Relaxed structures from a DFT study of Ca on Ga's site at the threading mixed (a+c) dislocation in GaN (P63mc)

They can include metastable forms and reference structures, such as a clean host or a free molecule. Learned potentials proposed many of the starting structures, and made any amorphous part.

The defect in the dipole's cell (CaGa335N336, net moment 1 μB), relaxed in r2SCAN:
672
Lattice="19.2073 -19.3712 2.4399 18.9034 19.3712 -3.2153 0 0 10.3674" pbc="T T T"
N 16.959 11.981 -1.863
N 21.72 9.209 -1.757
N 20.173 11.977 -1.75
N 23.339 11.992 -1.782
N 15.483 14.824 -1.813
N 18.729 14.759 -1.66
N 21.92 14.758 -1.634
Ga 28.069 7.462 -1.453
Ga 13.678 10.15 -1.549
N 17.451 17.563 -1.454
Ga 15.3 7.28 -1.376
Ga 26.457 10.169 -1.35
N 20.624 17.532 -1.438
Ga 16.898 10.105 -1.269
Ga 15.341 12.929 -1.316
Ga 24.934 7.426 -1.16
Ga 23.307 10.157 -1.161
Ga 24.938 12.918 -1.176
Ga 18.558 7.343 -1.127
Ga 21.773 7.384 -1.062
Ga 20.122 10.127 -1.137
Ga 18.576 12.89 -1.125
Ga 21.776 12.904 -1.082
Ga 26.675 4.733 -1.049
Ga 17.157 15.691 -1.004
Ga 20.356 4.611 -0.892
Ga 23.544 4.647 -0.903
Ga 20.358 15.668 -0.939
Ga 28.599 2.058 -0.761
Ga 35.355 0.979 -0.652
Ga 25.469 1.912 -0.653
Ga 19.079 18.45 -0.724
Ga 32.373 0.958 -0.648
Ga 19.15 1.823 -0.608
Ga 22.312 1.865 -0.607
N 32.675 4.909 -0.563
Ga 30.294 -0.573 -0.486
Ga 21.064 -0.926 -0.281
Ga 24.22 -0.893 -0.301
Ga 27.353 -0.824 -0.312
N 7.073 4.635 -0.285
Ga 34.167 3.853 -0.199
Ga 12.851 0.538 -0.12
N 10.349 4.568 -0.112
N 8.857 7.385 -0.064
Ga 26.213 -3.647 0.035
Ga 9.878 0.841 0.032
Ga 3.561 0.917 0.041
Ga 6.726 0.912 0.036
N 31.304 -4.41 0.119
Ca 31.298 3.258 0.096
N 10.521 10.191 0.1
N 12.118 7.312 0.222
Ga 16.797 -3.791 0.315
Ga 29.483 -3.59 0.254
Ga 5.435 3.692 0.255
Ga 8.647 3.66 0.329
N 13.716 4.401 0.407
Ga 7.202 6.461 0.449
N 13.723 10.164 0.424
N 28.03 7.423 0.481
Ga 11.924 3.569 0.559
Ga 10.424 6.404 0.64
N 15.333 7.272 0.597
N 26.418 10.172 0.592
Ga 31.273 -6.309 0.728
N 12.2 -4.757 0.72
N 16.922 10.109 0.696
N 15.376 12.951 0.65
Ga 15.402 -6.571 0.822
N 18.577 7.322 0.836
N 24.922 7.406 0.786
N 20.123 10.127 0.82
N 23.289 10.16 0.789
N 18.574 12.908 0.835
N 24.896 12.942 0.772
N 10.639 -7.419 0.884
N 17.141 4.5 0.94
N 26.647 4.67 0.888
N 21.778 7.369 0.892
Ga 12.081 9.191 0.868
N 21.752 12.922 0.871
N 33.489 -1.676 0.992
N 23.551 4.617 1.049
N 29.829 4.666 0.995
Ga 13.674 6.279 1.021
Ga 29.665 6.57 0.992
N 17.131 15.718 0.956
N 20.322 15.698 1.017
N 20.381 4.577 1.068
Ga 28.036 9.258 1.079
Ga 13.695 12.038 1.074
N 7.55 -7.384 1.247
Ga 13.845 -4.053 1.178
N 28.626 1.953 1.188
Ga 15.28 9.162 1.194
N 19.036 18.488 1.23
Ga 12.275 -6.569 1.328
N 9.221 -4.657 1.268
Ga 33.135 -3.558 1.255
N 35.336 1.025 1.306
N 32.201 1.284 1.295
N 25.5 1.866 1.306
N 30.302 -0.642 1.44
N 16.018 1.633 1.361
N 19.178 1.779 1.351
N 22.342 1.832 1.35
Ga 16.96 6.394 1.415
Ga 26.535 6.52 1.375
Ga 18.517 9.191 1.414
Ga 24.891 9.245 1.368
Ga 16.938 11.968 1.352
Ga 15.454 14.782 1.397
Ga 10.697 -9.218 1.509
N 6.156 -4.606 1.499
Ga 21.726 9.221 1.472
Ga 20.16 11.971 1.476
Ga 23.343 11.989 1.451
N 11.201 -1.978 1.565
N 27.375 -0.881 1.641
Ga 15.62 3.503 1.601
Ga 28.203 3.777 1.563
Ga 20.203 6.447 1.567
Ga 23.391 6.477 1.552
Ga 18.702 14.738 1.562
Ga 21.901 14.743 1.595
N 8.053 -1.846 1.683
N 14.77 -1.359 1.708
N 17.913 -1.054 1.729
N 21.091 -0.965 1.675
N 24.249 -0.93 1.654
Ga 35.143 -0.862 1.732
Ga 25.159 3.731 1.731
N 34.035 3.869 1.746
Ga 9.162 -6.494 1.784
Ga 10.827 -3.815 1.848
N 4.89 -1.832 1.757
N 12.834 0.568 1.809
Ga 18.825 3.651 1.76
Ga 22.015 3.697 1.795
Ga 17.425 17.531 1.774
Ga 20.596 17.51 1.789
Ga 32.123 -0.631 1.919
N 19.881 -3.746 2.022
N 23.038 -3.717 1.952
N 26.242 -3.692 1.997
N 3.583 0.941 1.997
N 6.749 0.94 1.99
N 9.893 0.883 1.983
Ga 27.131 0.996 2.036
Ga 30.252 1.262 2.022
N 23.063 -14.729 2.11
Ga 7.762 -3.704 2.136
Ga 17.677 0.83 2.114
Ga 20.813 0.909 2.096
Ga 23.969 0.943 2.075
Ga 33.821 2.007 2.1
N 19.901 -14.722 2.162
N 24.821 -11.977 2.244
N 21.625 -6.489 2.185
N 24.816 -6.471 2.173
N 29.507 -3.608 2.202
N 5.455 3.718 2.213
N 30.716 4.131 2.162
N 16.812 -14.653 2.313
N 21.623 -11.983 2.25
N 20.092 -9.244 2.341
N 23.265 -9.232 2.253
N 26.483 -9.213 2.319
N 28.053 -6.425 2.328
N 16.776 -3.873 2.252
Ga 4.626 -3.691 2.255
Ga 14.655 0.578 2.256
N 8.677 3.696 2.292
N 18.471 -11.96 2.393
N 18.479 -6.526 2.362
Ga 19.562 -1.883 2.446
Ga 22.72 -1.847 2.398
Ga 25.875 -1.815 2.399
Ga 29.03 -1.732 2.385
Ga 12.884 -1.407 2.411
Ga 9.703 -1.001 2.387
Ga 6.515 -0.93 2.449
N 7.224 6.482 2.409
Ga 19.605 -18.455 2.506
Ga 16.398 -2.028 2.535
Ga 3.34 -0.924 2.483
N 11.956 3.592 2.517
N 16.942 -9.229 2.591
Ga 32.485 4.786 2.624
N 10.46 6.423 2.607
Ga 21.468 -15.686 2.706
N 15.339 -11.879 2.684
N 31.34 -6.314 2.706
Ga 21.494 -4.627 2.691
Ga 24.667 -4.599 2.675
Ga 11.561 1.696 2.717
Ga 2.031 1.846 2.718
Ga 5.202 1.849 2.704
Ga 8.378 1.816 2.723
Ga 18.336 -15.673 2.801
Ga 23.211 -12.913 2.839
Ga 23.233 -7.381 2.841
N 15.339 -6.541 2.761
Ga 27.919 -4.531 2.809
N 12.116 9.184 2.841
Ga 20.049 -12.919 2.912
Ga 21.689 -10.158 2.922
Ga 24.867 -10.137 2.906
Ga 20.086 -7.41 2.94
Ga 26.436 -7.346 2.903
Ga 18.392 -4.676 2.855
Ga 7.088 4.608 2.937
N 29.513 6.646 2.934
Ga 28.08 -10.126 3.036
N 13.781 -9.215 2.993
N 13.723 -3.764 2.996
N 13.736 6.29 2.999
N 27.954 9.279 3.019
N 13.719 12.047 3.047
Ga 16.915 -12.868 3.11
Ga 18.544 -10.157 3.089
Ga 29.676 -7.293 3.142
Ga 10.353 4.525 3.101
N 12.173 -11.875 3.177
Ga 16.969 -7.422 3.22
N 33.111 -3.55 3.202
Ga 8.843 7.368 3.152
N 15.31 9.159 3.166
N 12.207 -6.512 3.268
Ga 15.316 -4.706 3.323
N 26.452 6.487 3.32
N 24.853 9.233 3.315
Ga 10.486 10.177 3.312
N 16.962 11.975 3.318
Ga 15.415 -10.117 3.413
N 10.629 -9.192 3.446
Ga 31.359 -4.451 3.362
N 16.985 6.373 3.38
Ga 12.077 7.286 3.432
N 18.531 9.185 3.375
N 21.715 9.21 3.426
N 20.172 11.977 3.433
N 23.337 11.993 3.402
N 15.49 14.808 3.365
Ga 13.819 -12.792 3.498
N 15.546 3.518 3.535
N 28.086 3.732 3.48
N 20.189 6.422 3.524
N 23.345 6.445 3.503
N 18.729 14.758 3.524
N 21.92 14.759 3.55
Ga 13.758 4.412 3.645
Ga 29.622 4.856 3.627
Ga 13.678 10.147 3.635
Ga 13.837 -7.427 3.659
N 9.099 -6.455 3.726
N 35.101 -0.82 3.683
N 18.778 3.62 3.718
N 21.957 3.653 3.749
N 25.075 3.678 3.679
Ga 28.016 7.509 3.74
N 20.625 17.53 3.746
N 17.449 17.559 3.732
N 10.729 -3.73 3.783
N 32.081 -0.563 3.843
Ga 15.298 7.279 3.808
Ga 26.443 10.185 3.833
Ga 12.265 -10.097 3.855
N 30.233 1.3 3.932
Ga 16.898 10.103 3.913
Ga 15.345 12.92 3.864
Ga 12.347 -4.715 3.966
N 20.76 0.86 4.049
N 23.911 0.891 4.03
N 27.085 0.96 3.994
N 33.808 2.081 4.039
Ga 24.915 7.428 4.022
Ga 20.119 10.127 4.047
Ga 23.301 10.159 4.023
Ga 24.934 12.924 4.007
Ga 10.705 -7.405 4.13
N 7.695 -3.656 4.081
N 17.628 0.791 4.064
Ga 26.608 4.722 4.143
Ga 18.554 7.343 4.056
Ga 21.764 7.386 4.122
Ga 18.576 12.889 4.058
Ga 21.774 12.904 4.101
N 4.576 -3.656 4.206
Ga 33.464 -1.731 4.224
N 14.618 0.553 4.189
Ga 17.091 4.551 4.153
Ga 17.154 15.686 4.178
Ga 20.358 15.667 4.244
N 28.969 -1.793 4.333
N 12.828 -1.326 4.347
N 9.643 -0.95 4.346
Ga 20.344 4.61 4.292
Ga 23.514 4.647 4.284
N 19.512 -1.936 4.401
N 22.67 -1.897 4.352
N 25.832 -1.864 4.353
N 3.291 -0.886 4.436
N 6.457 -0.884 4.405
N 19.614 -18.422 4.463
Ga 7.58 -7.389 4.485
Ga 9.251 -4.684 4.511
N 16.396 -2.104 4.485
Ga 35.311 0.98 4.534
Ga 25.46 1.907 4.53
Ga 28.587 2.084 4.457
Ga 19.078 18.447 4.457
N 21.446 -4.666 4.643
N 24.642 -4.631 4.634
Ga 32.142 1.33 4.617
Ga 15.991 1.711 4.584
Ga 19.148 1.823 4.575
Ga 22.307 1.863 4.577
N 32.493 4.82 4.601
N 21.469 -15.662 4.66
Ga 6.151 -4.623 4.734
Ga 30.316 -0.547 4.706
N 11.498 1.78 4.675
N 1.985 1.884 4.671
N 5.159 1.887 4.659
N 8.339 1.863 4.68
N 18.295 -15.64 4.753
N 23.219 -12.896 4.793
N 23.216 -7.395 4.795
N 18.318 -4.731 4.8
N 27.915 -4.571 4.778
Ga 11.148 -2.067 4.798
N 20.037 -12.904 4.861
N 21.675 -10.156 4.873
N 24.873 -10.132 4.864
N 20.044 -7.429 4.887
N 26.443 -7.358 4.866
Ga 8.022 -1.88 4.91
Ga 14.74 -1.278 4.946
Ga 21.064 -0.928 4.902
Ga 24.222 -0.898 4.883
Ga 27.359 -0.829 4.87
Ga 34.091 3.827 4.925
N 7.07 4.635 4.898
N 18.509 -10.159 5.035
N 28.104 -10.125 5.002
Ga 4.862 -1.855 4.985
Ga 17.891 -0.993 4.951
N 16.881 -12.856 5.056
N 29.712 -7.307 5.116
Ga 12.85 0.538 5.064
N 10.348 4.568 5.072
N 8.856 7.385 5.119
Ga 18.074 -17.503 5.22
N 16.903 -7.451 5.162
Ga 23.012 -3.686 5.18
Ga 26.212 -3.65 5.22
Ga 9.878 0.841 5.215
Ga 3.557 0.918 5.225
Ga 6.724 0.911 5.219
Ga 23.085 -14.756 5.339
N 15.204 -4.792 5.259
N 31.311 -4.419 5.309
Ga 19.867 -3.709 5.255
N 10.521 10.191 5.284
Ga 19.917 -14.757 5.398
N 13.732 -12.74 5.444
N 15.358 -10.124 5.354
Ga 21.622 -6.467 5.417
Ga 24.797 -6.445 5.4
Ga 29.487 -3.582 5.437
Ga 5.431 3.693 5.438
N 12.117 7.312 5.406
Ga 21.643 -11.997 5.484
Ga 24.826 -11.987 5.47
Ga 23.267 -9.225 5.483
Ga 26.467 -9.207 5.541
Ga 28.018 -6.401 5.549
Ga 16.798 -3.79 5.498
Ga 8.646 3.66 5.513
Ga 16.782 -14.701 5.565
Ga 18.5 -11.99 5.63
Ga 20.111 -9.242 5.578
N 13.766 -7.447 5.597
Ga 18.499 -6.503 5.604
N 13.714 4.401 5.59
N 29.588 4.838 5.562
Ga 7.201 6.461 5.633
N 13.722 10.162 5.608
Ga 11.922 3.569 5.743
Ga 31.196 3.836 5.74
N 27.979 7.495 5.674
N 12.194 -10.077 5.793
Ga 16.984 -9.251 5.836
Ga 10.423 6.403 5.824
N 15.332 7.271 5.781
N 26.405 10.195 5.779
N 15.382 12.935 5.832
Ga 15.383 -11.946 5.933
Ga 31.273 -6.316 5.912
N 12.201 -4.753 5.904
N 16.923 10.104 5.879
Ga 15.402 -6.568 6.005
N 18.575 7.321 6.019
N 24.904 7.417 5.969
N 20.121 10.127 6.004
N 23.283 10.165 5.973
N 18.574 12.906 6.018
N 24.89 12.951 5.956
N 10.636 -7.41 6.069
N 17.139 4.499 6.123
N 26.614 4.693 6.09
Ga 29.64 6.653 6.063
N 21.772 7.37 6.077
Ga 12.08 9.19 6.052
N 21.75 12.924 6.055
N 17.133 15.712 6.14
Ga 13.847 -9.238 6.231
N 33.493 -1.717 6.176
N 23.54 4.621 6.236
Ga 13.673 6.278 6.205
N 20.322 15.698 6.2
N 20.377 4.578 6.252
Ga 28.023 9.3 6.276
Ga 13.695 12.035 6.257
Ga 12.266 -11.858 6.439
N 7.544 -7.372 6.428
Ga 13.845 -4.05 6.362
Ga 33.133 -3.588 6.415
N 28.651 2.025 6.42
Ga 15.279 9.16 6.377
N 19.036 18.487 6.412
Ga 12.274 -6.566 6.512
N 9.22 -4.652 6.451
N 35.358 1.017 6.491
N 16.018 1.633 6.545
N 19.177 1.779 6.534
N 22.342 1.832 6.534
N 25.5 1.875 6.486
Ga 16.941 11.96 6.537
N 30.281 -0.549 6.629
N 32.279 1.214 6.563
Ga 28.235 3.862 6.649
Ga 16.959 6.393 6.598
Ga 26.519 6.549 6.558
Ga 18.517 9.189 6.598
Ga 24.884 9.254 6.551
Ga 23.341 11.993 6.635
Ga 15.466 14.755 6.581
Ga 10.684 -9.21 6.688
N 6.155 -4.602 6.682
N 11.201 -1.976 6.749
Ga 23.384 6.481 6.738
Ga 21.723 9.222 6.657
Ga 20.16 11.97 6.659
Ga 18.705 14.735 6.746
N 24.248 -0.928 6.837
N 27.37 -0.862 6.817
Ga 15.62 3.503 6.786
Ga 20.201 6.447 6.752
Ga 21.901 14.744 6.779
N 4.89 -1.832 6.94
N 8.053 -1.844 6.867
N 14.77 -1.359 6.892
N 17.913 -1.054 6.913
N 21.09 -0.965 6.859
Ga 35.137 -0.863 6.911
Ga 18.823 3.65 6.945
Ga 25.15 3.734 6.917
N 34.13 3.869 6.876
Ga 9.158 -6.488 6.967
Ga 10.826 -3.813 7.031
Ga 32.109 -0.668 7.042
N 12.834 0.569 6.992
Ga 22.011 3.697 6.98
Ga 17.428 17.526 6.954
Ga 20.597 17.509 6.973
N 23.038 -3.716 7.136
N 18.028 -17.461 7.171
N 19.881 -3.747 7.206
N 26.244 -3.683 7.182
N 3.587 0.94 7.18
N 6.751 0.94 7.174
N 9.894 0.884 7.167
Ga 27.155 1.021 7.193
Ga 30.406 1.469 7.245
N 19.882 -14.724 7.346
N 23.056 -14.73 7.293
Ga 7.761 -3.701 7.319
Ga 17.677 0.83 7.298
Ga 20.813 0.909 7.279
Ga 23.974 0.946 7.256
Ga 33.852 2.025 7.268
N 21.619 -11.984 7.434
N 24.819 -11.977 7.428
N 23.265 -9.231 7.437
N 21.624 -6.489 7.369
N 24.817 -6.468 7.357
N 16.777 -3.872 7.435
Ga 4.625 -3.689 7.438
N 29.513 -3.58 7.382
Ga 14.655 0.578 7.44
N 5.46 3.717 7.395
N 16.761 -14.649 7.502
N 20.089 -9.246 7.525
N 26.483 -9.21 7.503
N 18.477 -6.53 7.547
N 28.056 -6.416 7.513
Ga 29.038 -1.687 7.544
N 8.678 3.697 7.475
N 18.462 -11.964 7.575
Ga 19.562 -1.884 7.63
Ga 22.72 -1.845 7.58
Ga 25.879 -1.802 7.58
Ga 12.884 -1.406 7.595
Ga 9.703 -1 7.57
Ga 6.514 -0.929 7.633
N 7.226 6.482 7.593
Ga 19.592 -18.451 7.689
Ga 16.398 -2.028 7.718
Ga 3.34 -0.924 7.666
N 11.957 3.593 7.701
N 31.14 3.704 7.698
N 16.936 -9.24 7.777
N 10.461 6.423 7.791
Ga 21.456 -15.685 7.887
N 15.324 -11.912 7.874
N 15.343 -6.538 7.943
N 31.34 -6.317 7.89
Ga 21.494 -4.627 7.875
Ga 24.67 -4.595 7.858
Ga 11.562 1.696 7.9
Ga 2.037 1.846 7.899
Ga 5.204 1.849 7.887
Ga 8.379 1.816 7.907
Ga 32.723 4.756 7.927
Ga 18.304 -15.671 7.977
Ga 23.209 -12.913 8.022
Ga 23.234 -7.379 8.024
Ga 18.392 -4.679 8.039
Ga 27.928 -4.514 7.988
N 29.567 6.587 8.025
N 12.117 9.186 8.025
Ga 20.044 -12.92 8.094
Ga 21.688 -10.159 8.106
Ga 24.867 -10.135 8.089
Ga 20.086 -7.412 8.124
Ga 26.439 -7.341 8.086
Ga 7.09 4.609 8.12
Ga 28.079 -10.126 8.22
N 13.787 -9.206 8.172
N 13.725 -3.762 8.18
N 13.738 6.29 8.183
N 27.977 9.249 8.217
N 13.718 12.052 8.231
Ga 16.914 -12.877 8.302
Ga 18.542 -10.161 8.273
Ga 29.676 -7.292 8.326
Ga 10.355 4.525 8.284
Ga 8.845 7.369 8.336
N 15.311 9.161 8.35
N 12.199 -11.83 8.369
Ga 16.967 -7.429 8.404
N 33.131 -3.596 8.374
N 12.211 -6.508 8.452
Ga 15.319 -4.704 8.506
Ga 31.359 -4.453 8.542
Ga 29.856 4.809 8.516
N 26.477 6.492 8.5
N 24.86 9.229 8.498
Ga 10.486 10.179 8.496
Ga 15.406 -10.13 8.594
N 10.629 -9.181 8.63
N 16.988 6.374 8.565
Ga 12.079 7.287 8.615
N 18.532 9.186 8.559
Ga 13.8 -12.807 8.666
N 15.55 3.519 8.721
N 28.264 3.831 8.707
N 20.196 6.423 8.709
N 23.361 6.446 8.689
Ga 13.843 -7.42 8.841
Ga 13.761 4.413 8.83
N 9.097 -6.449 8.91
N 35.092 -0.832 8.866
N 18.786 3.621 8.903
N 21.978 3.657 8.935
N 25.132 3.688 8.864
Ga 12.275 -10.063 9.047
N 10.73 -3.728 8.967
N 32.049 -0.752 8.986
Ga 12.349 -4.712 9.15
N 17.63 0.792 9.247
N 20.764 0.863 9.232
N 23.92 0.899 9.213
N 27.092 0.978 9.152
N 30.334 1.303 9.197
N 33.826 2.072 9.232
Ga 10.706 -7.394 9.312
N 7.694 -3.653 9.265
Ga 17.096 4.552 9.337
N 4.574 -3.652 9.39
Ga 33.494 -1.837 9.386
N 14.619 0.553 9.373
N 22.67 -1.893 9.535
N 25.828 -1.854 9.535
N 28.942 -1.789 9.499
N 12.828 -1.325 9.531
N 9.643 -0.949 9.53
N 19.627 -18.427 9.645
N 19.512 -1.934 9.584
N 3.29 -0.885 9.62
N 6.457 -0.883 9.588
Ga 7.574 -7.374 9.672
Ga 9.251 -4.679 9.696
N 16.396 -2.105 9.669
N 21.483 -15.663 9.841
N 21.447 -4.664 9.827
N 24.643 -4.628 9.817
Ga 15.993 1.711 9.768
N 5.162 1.888 9.842
N 18.334 -15.645 9.926
Ga 6.149 -4.618 9.918
N 11.499 1.78 9.859
N 1.992 1.884 9.854
N 8.34 1.863 9.864
N 20.045 -12.902 10.044
N 23.223 -12.895 9.977
N 24.875 -10.131 10.047
N 23.217 -7.393 9.979
N 26.442 -7.357 10.049
N 18.318 -4.731 9.983
N 27.913 -4.569 9.959
Ga 11.148 -2.065 9.983
N 21.678 -10.154 10.057
N 20.045 -7.427 10.071
Ga 8.022 -1.879 10.094
Ga 14.74 -1.279 10.13
Ga 17.891 -0.993 10.135
N 16.899 -12.853 10.245
N 18.514 -10.155 10.218
N 28.105 -10.124 10.186
Ga 4.861 -1.853 10.169
N 16.903 -7.452 10.345
N 29.713 -7.305 10.3
Ga 18.09 -17.506 10.391
N 15.203 -4.794 10.443
Ga 19.867 -3.708 10.439
Ga 23.012 -3.683 10.363
Ga 23.093 -14.755 10.522
N 15.359 -10.128 10.532
Ga 19.939 -14.756 10.579
N 13.753 -12.785 10.597
Ga 21.623 -6.466 10.601
Ga 24.798 -6.443 10.583
Ga 16.841 -14.704 10.732
Ga 21.648 -11.995 10.667
Ga 24.829 -11.986 10.653
Ga 23.269 -9.223 10.666
Ga 26.468 -9.206 10.724
Ga 28.017 -6.401 10.731
Ga 18.512 -11.984 10.816
Ga 20.114 -9.24 10.762
N 13.767 -7.453 10.781
Ga 18.499 -6.503 10.787
N 12.205 -10.096 10.984
Ga 16.985 -9.253 11.018
Ga 15.39 -11.949 11.113
Ga 13.854 -9.243 11.421
Ga 12.307 -11.887 11.606
N 18.048 -17.46 12.348
